First-principles data

## zinc-blende Si0.5Ge0.5 [F-43m], H-Sn pair (H_i–Sn_Ge), ordered alloy, charge state -1, C_3v symmetry
HSE06 at r2SCAN's lattice results
remark: the cell may be too small
bond length H-Si (at the defect, 64-site cell, one k-point): 1.598 Å